First-principles data

- hexagonal HfCrAlC [P6_3mc]: DFT (PBE) formation energy per atom -0.4 eV atom⁻¹
- rhombohedral cobalt titanate [R-3], +3% biaxial strain in the (10-10) plane: MACE-MPA-0 (machine-learned potential) E_strain 16.04 meV atom⁻¹, avg. in-plane stress (+ = tension) 7.981 GPa